DFT results

Within DD-PBE0 on HSE06 geometries, a P_i center in indium phosphide (InP) (charge 0, spin 1/2, about Cs symmetry, nucleus: P with 4 In at 2.53 to 2.56 Å, 4.93 Å from the atom with the most spin, mean of 2 alike) (remark: the isotropic part lacks core polarization) is found to have an isotropic hfcc a(³¹P) of 64.8 MHz and a ³¹P anisotropic hyperfine coupling constant b (A∥ = a + 2b) of 9.64 MHz.
Within PBEsol, polar Pca2₁ HfO2 containing Yb on 6.25% of cation sites together with compensating O-site vacancies on 1.56% of O sites (zero stress, one Hf30Yb2O63 special quasirandom structure (SQS)) (remark: not checked against measurements) is found to have a lattice constant a of 5.237 angstrom, a unit-cell parameter b of 5.030 angstrom and a lattice constant c of 5.067 angstrom.